When the transition state in the aqueous cleavage of the As-O bond of As(OH)2-OAs(OH)2 (a cluster model of the native oxide of a III-V compound of As) by HF with H3O⁺ (3 further explicit waters, etchant at 1 mol/L, its parts already together, direct path with no adduct; at this point: As-F forms, As-O breaks and 2 H transfers) is calculated with ωB97M-V/SMD//B3LYP-D4, the As-O Wiberg bond order (bond to the leaving group) is 0.54, the intrinsic atomic orbital charge on the central As is 1.40 e, the intrinsic atomic orbital charge on the leaving O is -0.74 e and the As-F Wiberg bond order (forming bond) is 0.16.